crystal, symmetry, case, theory, remark, result
clean (110) surface of InAs, -, "reaction HfCl4 → HfCl3* + Cl* (dissociative adsorption), 1.57 nm² simulation cell", ωB97M-V//r2SCAN+rVV10, not checked against measurements, E_ads before reaction (negative = bound) -1.36 eV; ΔE_rxn from the separated reactants to the product -0.93 eV
silicon (Si), "Fd-3m, cubic", "Zn on an interstitial site at the Shockley partial with a 90° angle between Burgers vector and dislocation line, Burgers vector 1/6⟨112⟩, line along ⟨110⟩, glide plane (111), core structure: glide set, with the double-period reconstruction, one defect per 15.4 Å of line", r2SCAN, -, "dNN(Zn) at the dislocation core, q = 0 2.61 Å; Löwdin charge on Zn at the dislocation core in charge state 0 0.92 e; distance r from the core center, most stable site, charge state 0 1.8 Å; ΔV/V (Voronoi) of its most favorable site in the clean core (q = 0) 3.4 %"
the reaction MoCl4* + SiCl3* → MoCl3* + SiCl4* on Si-terminated hexagonal MoSi2(10-11), -, -, optB88-vdW//rev-vdW-DF2, this method puts whole depositions too far uphill; the surface itself rearranges, reaction energy for separately adsorbed reactants and products -0.31 eV
"layered hexagonal (held flat) AlN with Sc on 16.7% of the cation sites, with the dopants filling whole columns along c", -, "stress-free, Al40Sc8N48 cell", PBEsol, not checked against measurements, relative energy with respect to the wurtzite phase 126.2 meV per formula unit
"TiN(111), with a full layer of O in the places of the next N, and H on one O in three", -, "O atom (bonded to H, and to Ti of the surface) of intact adsorbed OH, coverage 1.08 per nm²", PBEsol ΔSCF on r2SCAN+rVV10 geometries, "not checked against measurements; an idealized termination; at best metastable, as a reacted form is lower; a bond of the surface opens", "ΔBE(O 1s) vs. O bonded to 2 H in gas-phase H₂O, after adding the work function Φ of the adsorbate-free surface -4.01 eV"
polar orthorhombic (Pca21) HfO₂ with Ti on 6.25% of the cation sites, -, "(001) epitaxial film, 0% biaxial strain, alloy modeled by one Hf₃₀Ti₂O₆₄ SQS", LDA, not checked against measurements, "⟨ε^S⟩, static relative permittivity 22.8; out-of-plane static dielectric constant at fixed strain 22.4; ε∞ (mean) 5.32; static k value along the long a-axis at fixed strain 20.5; low-frequency dielectric constant along [010], clamped cell 25.6; static dielectric constant along the polar c axis at fixed strain 22.4"
gas-phase dissociation GaCl3(OMe2)⁺ → GaCl2(OMe2)⁺ + Cl, -, -, ωB97M-V//ωB97X-D3(BJ), not checked against measurements, E_diss at 0 K 0.80 eV
S→Ir substitution (S in place of Ir) at the Σ3 (112)[1-10] symmetric tilt GB in CsCl-structure IrAl, -, 1 solute atom per 0.88 nm², RPBE, not checked against measurements, "Rice-Wang change in work of separation per solute atom, solute at its most stable site on either fracture surface (negative if embrittling) -3.24 eV"
alpha-Al2O3, R-3c, "interstitial Ir, net spin 0 μB at charge +1 and 1 μB at charge 0", HSE06, "one charge is never the lowest (negative U); such barriers missed their lab check, and real ones can be far lower", "non-radiative electron-capture barrier by Marcus theory, starting from charge state +1 0.03 eV; ΔEb for hole capture, q = 0 (classical, from potential energy curves along the configuration coordinate) 2.39 eV; activation barrier for capture of a hole at charge 0, Marcus model 1.38 eV"
m-hafnium dioxide, -, "Rh substituting for Hf, overall spin moment 0 μB when the defect charge is -1, 1 μB when it is -2", HISS, "the carrier changes its orbital on the way; from an extrapolated curve; such barriers missed their lab check, and real ones can be far lower", "height of the crossing point above the initial-state minimum in the configuration coordinate diagram, electron capture at q = -1 0.03 eV"
CHCHC* → CHC* + CH* reaction on silicon-terminated IrSi(011) (axes b < a < c), -, -, harmonic transition-state theory on r2SCAN+rVV10//rev-vdW-DF2, "the same calculation in rev-vdW-DF2 missed its lab check on barriers; the barrier may be far too high, as the path may not begin at the reactant's lowest pose", "log10 k_fwd (s⁻¹) at 200 °C -6.4; log10 k_fwd (s⁻¹) at 300 °C -3.0; log10 k_fwd (s⁻¹) at 400 °C -0.6; log10 of the reverse rate constant in s⁻¹ at 300 °C, per site at unit coverages 5.1"
the gas-phase reaction CH3C(O)OH + Si(CH3)(OSiH3)3 → CH4 + Si(OSiH3)3(OC(O)(CH3)), -, second reactant: a molecular model of a methyl; surface modeled: a low-k organosilicate, transition-state theory with Eckart tunneling on PW6B95-D3(BJ)//ωB97X-D3(BJ), not checked against measurements, log10 of the bimolecular rate constant in cm³/(molecule·s) at 100 °C (high-pressure limit) -36.6; log10 of the bimolecular rate constant in cm³/(molecule·s) at 200 °C (high-pressure limit) -32.4; log10 of the bimolecular rate constant in cm³/(molecule·s) at 300 °C (high-pressure limit) -29.6; log10 of the bimolecular rate constant in cm³/(molecule·s) at 400 °C (high-pressure limit) -27.6
the Ti adatom on Al-terminated Cmmm Al2Ti(001), -, "ideal cut, lowest-energy termination, with the a axis shorter than b", RPBE + transition-state theory with r2SCAN vibrations, the same calculation in r2SCAN missed its lab check on pure metals' adatoms; its lowest form is Ti on Al's site plus Al adatom; uses lower magnetic states in which it wasn't relaxed; this ideal face wouldn't be stable in equilibrium, "log10 of the defect diffusivity along [100] in cm²/s at 300 °C -10.7; log10(δD_s / cm³ s⁻¹) at 100 °C along [100], stoichiometric crystal -33.3; log10(δD_s / cm³ s⁻¹) at 300 °C along [100], stoichiometric crystal -24.9; log10(δD_s / cm³ s⁻¹) at 400 °C along [100], stoichiometric crystal -22.6"
gas-phase oxidative addition Rh(Me-amd)(CO)2 + H2 → RhH2(Me-amd)(CO)2, -, "Me-amd: N,N'-dimethylacetamidinate", ωB97M-V//ωB97X-D3(BJ), this method missed its lab check on transition metals' reaction enthalpies, enthalpy of reaction at 298 K 27.1 kJ mol⁻¹; molar Gibbs energy change on reaction at 100 °C and a pressure of 1 bar 69.0 kJ mol⁻¹; molar Gibbs energy change on reaction at 200 °C and a pressure of 1 bar 81.1 kJ mol⁻¹; molar Gibbs energy change on reaction at 300 °C and a pressure of 1 bar 93.4 kJ mol⁻¹; molar Gibbs energy change on reaction at 400 °C and a pressure of 1 bar 105.8 kJ mol⁻¹
H-terminated Si₀.₅Ge₀.₅(100)-(2×1) (one H per dimer atom), -, "Si atom (in SiH2; bonded to 2 H, and to Si and Ge of the surface) of reacted SiH2 (inserted into a surface Ge-Si bond), surface coverage 0.82 nm⁻²", r2SCAN+rVV10, one random arrangement of the alloy; other products may be lower, Si–H bond length 1.49 Å; adsorbate–surface Si–Si bond length 2.34 Å; d(Si–Ge_surf) 2.38 Å; height z (z = 0 at the top heavy atom of the adsorbate-free surface) 1.5 Å
the aqueous cleavage of the Ge-H bond of GeH(GeH3)2-H (a cluster model of germanium) by OH⁻, -, "4 further explicit waters, etchant at 1 mol/L, direct path with no adduct", r2SCAN-D4/SMD//B3LYP-D4, this method missed its lab check; the change with temperature is unreliable; ωB97M-V's barriers for Ge and SiGe are far above those from measured etch rates, log10 of the Eyring rate constant per bond (s⁻¹) at 80 °C and 1 M etchant -6.3
a bilayer of α-In2Se3-type In2S3 (fourfold side down) midway between AbBcA BcCaB and AbBcA CaAbC stacking, -, "sites lettered from the bottom, anions in capitals", LDA, "not checked against measurements; rough, as the gap is nearly or fully closed; a layer's own planes slip at some shifts, so it may keep its form only by symmetry", "energy relative to AbBcA BcCaB stacking 22.80 meV per unit cell; interlayer spacing d (between the facing atomic planes) 2.954 Å; Δφ (electrostatic potential in vacuum, above minus below) -2705.9 mV"
amorphous gallium-zinc oxide (1:1 Ga:Zn), -, "O atom (bonded to 2 Ga and 1 Zn; 3.89 Å from the defect) at interstitial H (charge -1; as a hydroxyl; nearest metals Ga at 2.5 Å, Ga at 2.5 Å, Zn at 2.5 Å, Zn at 2.6 Å and Zn at 2.8 Å)", LAK on r2SCAN geometries, "such values missed their lab check; a learned potential made the glass; metals trap two of the electrons, and in HSE06 such forms are almost never as stable as charge +1; the sign means little, as η is near 1", ¹⁷O quadrupole coupling constant (C_Q) -4.64 MHz
amorphous indium gallium zinc oxide with an atomic ratio of In:Ga:Zn = 1:4:1, -, "O atom (bonded to 3 Ga; 3.18 Å from the defect) at interstitial H (charge -1; as H on metal; nearest metals Ga at 1.6 Å, Ga at 2.5 Å, In at 2.7 Å, Ga at 2.9 Å and Ga at 3.4 Å)", LAK on r2SCAN geometries, such values missed their lab check; a learned potential made the glass; usually not the lowest form at this charge, ¹⁷O quadrupole coupling constant (C_Q) 5.00 MHz
an O vacancy with added 2 F near the interface of amorphous HfO2 on amorphous In3GaZn2O8, -, 0.5 Å into the amorphous In3GaZn2O8 from interface 1, HSE06, one site in one model; shallow levels aren't counted, only stable charge state within the gap of amorphous In₃GaZn₂O₈ 0.00 e
orthorhombic nickel monosilicide, "Pnma, orthorhombic", Ni vacancy, r2SCAN, not checked against measurements, "defect relaxation volume -4.2 Å³; dE_f/dε for biaxial strain in the (001) plane, tension positive 67 meV/%; dE_f/dε (uniaxial stress ∥ [100], tensile ε > 0) 5 meV/%"
wurtzite AlN with La on 16.7% of the cation sites, -, "(0001) film at +1% biaxial strain, one quasi-random Al40La8N48 cell", PBEsol, not checked against measurements, piezoelectrically stiffened longitudinal sound velocity along the c axis 8.35 km s⁻¹
amorphous In-Ga-Zn oxide (In:Ga:Zn = 1:3:6), -, "In atom (neighbours O at 2.08, 2.10, 2.19, 2.23, 2.25 and 2.30 Å; nearest metal Ga at 3.02 Å; 5.0 Å from the defect) at an O vacancy (charge +1; the missing O was bonded to 1 Ga and 2 Zn; nearest metals Zn at 1.7 Å, Ga at 1.7 Å, Zn at 2.3 Å, Zn at 2.6 Å and Ga at 3.3 Å)", HSE06 on r2SCAN geometries, a learned potential made the glass; this form is never the stable one in HSE06, l = 0 component of the spin population in the atom's PAW augmentation sphere 0.001 electrons; l = 1 projected spin population in the atom's PAW augmentation sphere 0.001 electrons; atomic d spin population ρd within the PAW radius 0.000 electrons
gaseous RuMeF3⁺, -, "doublet, rearranged, cation of: trifluoro(methyl)ruthenium", ωB97X-D3(BJ), a ground state's spin is unsure; lacks the spin-orbit correction, E_ZPE 1.225 eV; minimum harmonic frequency ω_min 34 cm⁻¹; highest harmonic frequency 3248 cm⁻¹
gaseous SO3⁻, -, "doublet, anion of: sulfur trioxide", ωB97X-D3(BJ), -, "ω_1 (harmonic, 6 modes in ascending order) 483 cm⁻¹; ω_2 (harmonic, 6 modes in ascending order) 484 cm⁻¹; ω_3 (harmonic, 6 modes in ascending order) 594 cm⁻¹; ω_4 (harmonic, 6 modes in ascending order) 1014 cm⁻¹; ω_5 (harmonic, 6 modes in ascending order) 1188 cm⁻¹; ω_6 (harmonic, 6 modes in ascending order) 1188 cm⁻¹"
P42/nmc tetragonal HfO₂ containing 6.25% carbon on the metal sites, -, "fully relaxed, single Hf₃₀C₂O₆₄ SQS", r2SCAN+rVV10, "this method missed its lab check; the tetragonal cell is distorted, and is tetragonal only on average", "energy difference from the polar Pca2_1 phase, E − E(Pca2_1) 24.3 meV per formula unit"
sulfur replacing aluminum at a Σ9 (221)/[1-10] symmetrical tilt grain boundary in RuAl with the CsCl structure, -, areal solute density 3.75 atoms/nm², r2SCAN, the solute changed the boundary's structure, "min. S-Ru interatomic distance, d_min 2.23 Å; min. S-Al interatomic distance, d_min 2.49 Å; Bader charge qB of the S impurity -0.94 e; grain boundary expansion relative to the clean boundary, measured along the boundary normal -0.02 Å"
IGZO (InGaZnO₄), "P2/m, monoclinic", "complex of Al substituting for Zn and an O self-interstitial, Ga and Zn ordered in rows, charge -1, on the O site with 2 Ga at 1.89 to 1.90 Å and 2 Zn at 1.99 to 2.34 Å, atom: Zn with 6 O at 2.00 to 2.23 Å, 2.0 Å from the defect", HSE06 ΔSCF on r2SCAN geometries, "such values missed their lab check, which had only other elements", Zn 2p XPS chemical shift relative to the defect-free host -0.67 eV
solid C12H24Si3 (SMILES C[Si](C)(C)C#C[Si](C)(C)C#C[Si](C)(C)C), -, "molecular crystal, space group Fdd2, 2 formula units per primitive cell", r2SCAN+rVV10//rev-vdW-DF2, the same calculation in rev-vdW-DF2 missed its lab check on differences between like compounds, static sublimation energy without vibrational contributions 110.8 kJ mol⁻¹; approximate solid-to-gas enthalpy change at 298 K (static energy change − 2RT) 105.8 kJ mol⁻¹
formation of the MgI⁻ product ion from gas-phase MgI(NH₂)⁻ by NH₂ loss, -, -, ωB97M-V//ωB97X-D3(BJ), not checked against measurements, E_diss at 0 K 2.42 eV
SiGe (F-43m) at a substitutional Bi doping level of 7.3×10²⁰ cm⁻³ (Si-site dopant fraction x = 3.12%), -, "chemically ordered alloy, periodic neutral impurities, r2SCAN lattice of the undoped host, spin-orbit coupling neglected", r2SCAN, the same calculation in HSE06 missed its lab check, calculated doping-induced change in the separation of the host-like conduction and valence band edges -0.051 eV
clean AlN(000-1)-2×2 with Al adatoms, -, "reaction Ga(C2H5)3(g) → Ga(C2H5)2* + C2H5* (dissociative adsorption; Ga(C2H5)2 goes to the N rest atom and C2H5 to the Al adatom) at an adatom and the nearest rest atom (bare Al and bare N), 1.00 nm² cell", RPBE//r2SCAN+rVV10, not checked against measurements, E_ads before reaction (negative = bound) -1.18 eV; ΔE_rxn from the separated reactants to the product -2.34 eV